Nb5Se4 (I4/m), (110) slab, 20.9 Å film | DFT-PBEsol | vacuum work function 3.70 eV
Co4Ir (I4/m) | DFT-r2SCAN | a-axis lattice constant 5.716 angstrom | lattice parameter c 3.615 angstrom | theoretical density 12.03 g/cc | mean NN distance 2.513 angstrom | shortest interatomic contact 2.504 angstrom
AuNb2, (100) slab, about 8 Å thick, with Ta for the outermost Nb | DFT-HSE06 | vacuum work function 3.78 eV
Fe3CoMn2 (P-3m1) | MEAM (force field) | K_0 173 GPa
GaAlS3 (R32), Sb substituting for S (site 1 of 2), 1 in 24 | DFT-HSE06 | substitution energy E_sub 3.23 eV
ordered GeS0.375Se0.5Te0.125 (Cm), neutral S vacancy (site 1 of 3), 48-atom cell, from the pure elements | MACE-MPA-0 (machine-learned potential) | E_form 1.38 eV
ordered EuMg2Si0.5Ge1.5 (Amm2) | PET-OMat-S (machine-learned potential) | transverse wave speed c_T in a polycrystalline solid 2.466 km s⁻¹ | Debye temperature (elastic) 288.7 K
AgYS2 (C2), (100) slab, 13.3 Å film | HISS | valence band maximum below the vacuum level 7.07 eV